Calculated properties

## SnO2, sheet
r2SCAN results
EA: 5.34 eV

## MgSc (R-3m), neutral Mg interstitial, 32-atom cell
LDA results
average DOS within approximately ±0.4 eV of the Fermi level: 1.050 states/eV per atom